Calculated properties

DFT-PBEsol gives TaNbRu5Co (P4/mmm) a N(E) within ~0.4 eV of E_F of 1.105 states/eV per atom.
DFT-HSE06 predicts that V4C3Si (P63/mmc) has a N(E) within ~0.4 eV of E_F of 0.452 states/eV per atom, a Hill-averaged shear modulus G_H of 161.5 GPa, a modulus of elasticity (Hill average) of 405.1 GPa, a stiffness matrix element C11 of 468.2 GPa, a stiffness matrix element C12 of 190.4 GPa and a stiffness matrix element C13 of 180.3 GPa.
WC gives cubic TiAl3 a N(E) within ~0.4 eV of E_F of 0.575 states/eV per atom.
r2SCAN+rVV10 gives Cd substituting for Ag in CrAg3Se4 (P-43m) (16.7% Cd) a N(E) within ~0.4 eV of E_F of 0.426 states/eV per atom, a spin polarization near E_F of 37.38 %, a total magnetic moment per cell of 3.27 μ_B and a highest spin magnetic moment among all atomic sites of 2.250 μ_B.
rev-vdW-DF2 predicts that a neutral Ta-site vacancy (17-fold site) in Ta5BGe3 (P63/mcm) (36-site supercell) has a N(E) within ~0.4 eV of E_F of 0.408 states/eV per atom.
r2SCAN-L predicts that cobalt nickel silicide (CoNiSi) (Pnma) has a N(E) within ~0.4 eV of E_F of 0.803 states/eV per atom.
DFT-HSE06 predicts that Si incorporated on the Sn sublattice in intermetallic Ti2Sn (P63/mmc) (sublattice concentration 1/12) has a N(E) within ~0.4 eV of E_F of 0.433 states/eV per atom.
DFT-r2SCAN predicts that a neutral Mo-on-Zr antisite (3-fold site) in ZrMoCN (P3) (36-site supercell) has a N(E) within ~0.4 eV of E_F of 0.380 states/eV per atom.
MS-B86bl gives intermetallic IrSn (P-3m1) a N(E) within ~0.4 eV of E_F of 0.426 states/eV per atom.
vdW-DF-cx gives a neutral Mg-site vacancy (next to 4 Mg and 12 Zn) in intermetallic Mg3RuZn8 (P3m1) (36-site supercell) a N(E) within ~0.4 eV of E_F of 0.275 states/eV per atom.
DFT-PBEsol predicts that intermetallic Co6Al7Ga (Pm) has a N(E) within ~0.4 eV of E_F of 0.708 states/eV per atom and a ΔH_mix relative to Co3Ga4 (R-3m) and Co3Al4 (R-3m) of -5.236 meV per atom.
DFT-PBEsol gives Ti incorporated on the Hf sublattice (8-fold site) in hafnium germanide (Hf5Ge3) (P63/mcm) (x_Ti = 5%) a N(E) within ~0.4 eV of E_F of 0.506 states/eV per atom.
DFT-HSE06 predicts that a neutral Ni-site vacancy in nickel copper sulfide (Ni3Cu3S8) (R-3m) (28-site supercell) has a N(E) within ~0.4 eV of E_F of 0.423 states/eV per atom.
OFR2 gives intermetallic Sc6Ru6ZnGa17 (Fm-3m) a N(E) within ~0.4 eV of E_F of 0.371 states/eV per atom.
mBEEF gives a neutral vanadium-site vacancy in niobium vanadium nitride (Nb3V2N5) (P-6m2) (40-site supercell) a N(E) within ~0.4 eV of E_F of 0.279 states/eV per atom, a spin polarization near E_F of 29.02 %, a total magnetic moment per cell of 1.67 μ_B and a highest spin magnetic moment among all atomic sites of 0.686 μ_B.
DFT-r2SCAN predicts that a sheet of OsO2Cl2 (remark: doubtful: the cells may be in different spin or electronic states, so their differences needn't come from the stated change) has a N(E) within ~0.4 eV of E_F of 0.701 states/eV per atom.
DFT-PBEsol gives Zn incorporated on the Co sublattice (site 1 of 2) in iron cobalt nickel selenide (FeCo2NiSe6) (R3) (sublattice concentration 1/6) a N(E) within ~0.4 eV of E_F of 0.699 states/eV per atom, a spin polarization near E_F of -9.07 %, a total magnetic moment per cell of 3.874 μ_B and a highest spin magnetic moment among all atomic sites of 1.226 μ_B.
DFT (LDA) gives a neutral As-on-Ti antisite in ZrTiAs2Te2 (Imm2) (30-atom cell) a N(E) within ~0.4 eV of E_F of 0.347 states/eV per atom.
BLYP gives lanthanum bismuth oxide (La3BiO) (R-3m) a N(E) within ~0.4 eV of E_F of 1.097 states/eV per atom.
DFT-HSE06 predicts that Al substituting for In in Ca2Zn2In (P4/mbm) (1 in 6) has a N(E) within ~0.4 eV of E_F of 0.490 states/eV per atom.
DFT-r2SCAN predicts that Ta5AlSi2 (I4/mcm) has a N(E) within ~0.4 eV of E_F of 0.258 states/eV per atom.
HSE12 gives Mo incorporated on the Ti sublattice in intermetallic TiNb2Cu (P4mm) (sublattice concentration 1/8) a N(E) within ~0.4 eV of E_F of 0.656 states/eV per atom.
DFT-r2SCAN gives Zn incorporated on the In sublattice in intermetallic MgSc2In (P4/mmm) (sublattice concentration 1/8) (remark: doubtful: the average over energy may be far from the value at the Fermi level itself, and can even change the other way) a N(E) within ~0.4 eV of E_F of 0.794 states/eV per atom.
r2SCAN+SOC predicts that tantalum vanadium tungsten silicide (TaV2W2Si10) (I4/mmm) has a N(E) within ~0.4 eV of E_F of 0.266 states/eV per atom.
HSEsol gives copper tin telluride (Cu2SnTe3) (Cm) a N(E) within ~0.4 eV of E_F of 0.043 states/eV per atom.
DFT-r2SCAN predicts that Sr2ZnAl3 (Cm) has a N(E) within ~0.4 eV of E_F of 0.412 states/eV per atom.
rVV10 predicts that a neutral Te-site vacancy (site 5 of 5) in zirconium palladium telluride (Zr2Pd3Te10) (P-1) (30-site supercell) (remark: doubtful: the average over energy may be far from the value at the Fermi level itself, and can even change the other way) has a N(E) within ~0.4 eV of E_F of 0.476 states/eV per atom.
DFT-HSE06 predicts that I incorporated on the Te sublattice (site 3 of 3) in SiTe (P-3m1) (sublattice concentration 1/24) has a N(E) within ~0.4 eV of E_F of 0.136 states/eV per atom.
DFT-r2SCAN predicts that a neutral Rh-on-Ru antisite in intermetallic RuRhCo (P3m1) (27-site supercell) has a N(E) within ~0.4 eV of E_F of 1.139 states/eV per atom, a spin polarization near E_F of -16.63 % and a highest spin magnetic moment among all atomic sites of 2.027 μ_B.
DFT-PBEsol predicts that V substituting for Mo in Nb3MoRu (C2/c) (1 in 6) has a N(E) within ~0.4 eV of E_F of 0.532 states/eV per atom.
LAK gives a neutral Al interstitial in Nb4AlC2As (P-6m2) (32-atom cell) a N(E) within ~0.4 eV of E_F of 0.368 states/eV per atom.
HSE12s gives palladium nickel germanide (Pd2NiGe4) (C2/m) a N(E) within ~0.4 eV of E_F of 0.320 states/eV per atom.